First-principles data

fluorite silicon(IV) oxide, under 8 GPa by BKS (force field) -> enthalpy with the Pa3̄ phase taken as zero 374.8 meV atom⁻¹